Calculated properties

intermetallic VNi3 [I4/mmm], fixed VPd3 cell by PBEsol -> average nearest-neighbor distance 2.698 Å, Ni-site bond length averaged over the 12 nearest neighbours 2.706 Å